freestanding (001)-oriented HfO2 thin film 6 cation layers thick, cut from the ferroelectric orthorhombic Pca2_1 phase, polar axis along c, NH substituted for O, 1 per face per 26 Å² cell, face polarity as cut
functional: r2SCAN+rVV10
remark: not checked against measurements; the film left that phase as it relaxed, and what it became depends on the search; sensitive to the arrangement of H; the k-mesh can miss a band edge
ionisation energy of the positively polarised face: 5.70 eV
ionization potential of the negatively polarized surface: 5.70 eV
electron affinity of the positive polar surface: 2.34 eV
Eea (negatively polarised face): 2.34 eV
calculated VBM–CBM gap (counting any surface states): 3.35 eV

freestanding (001)-oriented ZrO2 thin film 8 cation layers thick, cut from the ferroelectric orthorhombic Pca2_1 phase, c as polar axis, F⁻ bound to the positive polar surface and F on O sites of the negative one, areal density 1 per 27 Å² each
functional: r2SCAN+rVV10
remark: not checked against measurements; the k-mesh can miss a band edge
ionisation energy of the positively polarised face: 6.37 eV
ionization potential of the negatively polarized surface: 7.30 eV
electron affinity of the positive polar surface: 2.70 eV
Eea (negatively polarised face): 3.63 eV
calculated VBM–CBM gap (counting any surface states): 3.67 eV

unsupported 8-cation-layer Hf0.5Zr0.5O2 (100) slab cleaved from the tetragonal P42/nmc phase, pristine surface, alternating planes of hafnium and zirconium, indexed using lattice parameters 3.6, 3.6 and 5.2 Å
functional: HSE06 on r2SCAN+rVV10 geometries
remark: not checked against measurements; the film left that phase as it relaxed, and what it became depends on the search; the k-mesh can miss a band edge
ionization energy averaged over both surfaces: 6.67 eV
electron affinity χ (two-surface average): 1.55 eV
calculated VBM–CBM gap (counting any surface states): 5.12 eV